DFT results

crystal & symmetry & case & theory & remark & surface energy [J/m²] \\
\hline
CsK2Br3 & Immm & (010) surface, 6.9 Å film & r²SCAN+D4 & - & 0.12 \\
Sc$_{3}$SiSe$_{2}$ (0 1 0) surface & C2/c, no. 15 & 11.4 Å film & PET-OMat-S (machine-learned potential) & - & 1.36 \\
ScPt2Zn & I-4m2 & (100) surface, 5.7 Å film & DFT-LDA & doubtful: it includes the strain energy of another functional's geometry & 2.10 \\
CuAu$_{2}$Pd$_{2}$ (1 1 0) surface & C2/m, no. 12 & 14.1 Å film & HISS & doubtful: it includes the strain energy of another functional's geometry & 1.38 \\